First-principles data

rock-salt indium(II) telluride (under uniaxial strain of +1% in the [110] direction) was studied in DFT-PBEsol, where its reflectance at 589 nm equals 54.91 %, its refractive index at 589 nm equals 4.751, its extinction coefficient at 589 nm equals 3.012, its refractive index at 193 nm equals 1.202 and its extinction coefficient at 193 nm equals 2.220.

tetragonal MgHfPtZn (P4$_{2}$/mmc, tetragonal) (+3.6% (001) biaxial strain) was studied in mBEEF, where its volume equals 16.8 Å³/atom.

Within DFT-HSE06, triclinic Si$_{6}$CSn$_{4}$Ge (P1, triclinic) is found to have a theoretical band gap of 0.36 eV.

rock-salt cadmium(II) sulfide was studied in DFT-HSE06, where its theoretical smallest direct gap equals 2.740 eV. When CdS (hexagonal, P63mc) is measured, the band gap is 2.42 eV.

tetragonal digallium pentatelluride (I4/m, tetragonal) ([100] axis strained by +3%, remaining dimensions unchanged) was studied in DFT (LDA) (remark: doubtful), where its electron effective mass equals 0.19 m_e.

Within MEAM (force field), tetragonal MnFe$_{3}$Co (I4mm, tetragonal) is found to have a volume of 11.8 Å³/atom.

FeCo2Pt5 (Imma) was studied in DFT-PBEsol, where its volume equals 13.7 Å³/atom.

Within DFT-PBEsol, hexagonal scandium monoselenide (P6$_{3}$/mmc, hexagonal) (with the lattice vectors of ScTe) is found to have a mean distance to the nearest neighbour of 2.904 Å and a mean distance from the Se site to its 6 nearest neighbours of 2.904 Å.